First-principles data

the encounter complex of WCl5 and (CH3)2NNH2 in the gas-phase protolysis yielding W(CH3N(CH3)NH)Cl4 and HCl (multiplicity = 2) was studied in ωB97X-D3(BJ), where its H–Cl separation for the bond created by the reaction equals 2.70 Å and its H-Cl Mayer bond order (bond formed by the reaction) equals 0.00. Within ωB97X-D3(BJ), the encounter complex of MoCl4 and CH3CH(CH3)OH in the gas-phase protolysis yielding Mo(CH3CH(CH3)O)Cl3 and HCl (on the triplet surface) is found to have a H–Cl separation for the bond created by the reaction of 2.68 Å and a H-Cl Mayer bond order (bond formed by the reaction) of 0.00. Within ωB97X-D3(BJ), the encounter complex of TiCl4 and (CH3)3CNH2 in the gas-phase protolysis yielding Ti((CH3)3CNH)Cl3 and HCl (singlet state) is found to have a H–Cl separation for the bond created by the reaction of 2.60 Å and a H-Cl Mayer bond order (bond formed by the reaction) of 0.02. Within ωB97X-D3(BJ), the transition state for the gas-phase protolysis reaction ScCl3 + HCOOH → Sc(HCOO)Cl2 + HCl (singlet PES) is found to have a r(H–Cl) for the bond being formed of 1.36 Å and a forming-bond H-Cl Mayer BO of 0.79. the gas-phase reaction WCl5 + SiH(OSiH3)3 → W(Si(OSiH3)3)Cl4 + HCl (second reactant: a molecular model of a hydride; surface modeled: silica) was studied in ωB97X-D3(BJ), where its r_H–Cl (new bond in product 2) equals 1.28 Å and its H-Cl Mayer BO (bond formed, product 2) equals 0.99. Within ωB97X-D3(BJ), the reactant complex of the gas-phase reaction HfCpCl3 + Si(OH)(OSiH3)3 → Hf(OSi(OSiH3)3)CpCl2 + HCl (singlet; second reactant: a molecular model of a lone silanol; surface modeled: silica) is found to have a H–Cl separation for the bond created by the reaction of 2.33 Å and a H-Cl Mayer bond order (bond formed by the reaction) of 0.07. the transition state for the gas-phase protolysis reaction GeCl4 + HCOOH → GeCl3OCHO + HCl (singlet PES) was studied in ωB97X-D3(BJ), where its r(H–Cl) for the bond being formed equals 1.52 Å and its forming-bond H-Cl Mayer BO equals 0.56. Within ωB97X-D3(BJ), the first-order saddle point on the gas-phase potential energy surface for HCl + SiH(OSiH3)3 → H2 + SiCl(OSiH3)3 (singlet path; second reactant: a molecular model of a hydride; surface modeled: silica) is found to have a d(H–Cl) of the breaking bond of 1.80 Å, a Mayer bond order of the scissile hydrogen–chlorine bond of 0.21, a d(Si–H) of the breaking bond of 1.73 Å, a Mayer bond order of the scissile silicon–hydrogen bond of 0.37, a length of the forming H–H bond of 0.86 Å and a Mayer bond order for the newly forming hydrogen–hydrogen bond of 0.53. Within ωB97X-D3(BJ), the transition state for the gas-phase protolysis reaction TaCl5 + N2H4 → Ta(NH2NH)Cl4 + HCl (S = 0 pathway, step 1 of 2) is found to have a H–Cl separation for the bond created by the reaction of 1.99 Å and a H-Cl Mayer bond order (bond formed by the reaction) of 0.25. the gas-phase reaction HCl + SiF(OSiH3)3 → HF + SiCl(OSiH3)3 (second reactant: a molecular model of a fluoride; surface modeled: silica) was studied in ωB97X-D3(BJ), where its first reactant's reacting H–Cl bond length equals 1.28 Å, its H-Cl Mayer BO (reacting bond, reactant 1) equals 0.99, its bond distance d(Si–F) (reactant 2, reacting bond) equals 1.58 Å, its Mayer bond order (MBO) of the reactive Si–F bond in the second reactant equals 1.22 and its net atomic charge of the reacting Si in reactant 2 by Hirshfeld partitioning equals 0.63 e. the reactant adduct in the vapor-phase protolysis step AlCl3 + HI → AlCl2I + HCl (singlet state) was studied in ωB97X-D3(BJ), where its H–Cl separation for the bond created by the reaction equals 3.81 Å and its H-Cl Mayer bond order (bond formed by the reaction) equals 0.00. the reactant complex of the gas-phase protolysis MoO2Cl2 + H2O2 → MoO2(OOH)Cl + HCl (singlet) was studied in ωB97X-D3(BJ), where its H–Cl separation for the bond created by the reaction equals 2.75 Å and its H-Cl Mayer bond order (bond formed by the reaction) equals 0.00. Within ωB97X-D3(BJ), the bimolecular gas-phase abstraction step H + SiCl(CH3)3 → Si(CH3)3 + HCl is found to have a r_H–Cl (new bond in product 2) of 1.28 Å and a H-Cl Mayer BO (bond formed, product 2) of 0.99. the encounter complex of MoCl4 and (CH3)2NNH2 in the gas-phase protolysis yielding Mo(CH3N(CH3)NH)Cl3 and HCl (on the triplet surface) was studied in ωB97X-D3(BJ), where its H–Cl separation for the bond created by the reaction equals 2.59 Å and its H-Cl Mayer bond order (bond formed by the reaction) equals 0.03. the encounter complex of AlCl3 and (CH3)3CNH2 in the gas-phase protolysis yielding Al((CH3)3CNH)Cl2 and HCl (singlet state) was studied in ωB97X-D3(BJ), where its H–Cl separation for the bond created by the reaction equals 2.87 Å and its H-Cl Mayer bond order (bond formed by the reaction) equals 0.00. the bimolecular gas-phase abstraction step H + TiCl3 → TiCl2 + HCl was studied in ωB97X-D3(BJ), where its r_H–Cl (new bond in product 2) equals 1.28 Å and its H-Cl Mayer BO (bond formed, product 2) equals 0.99.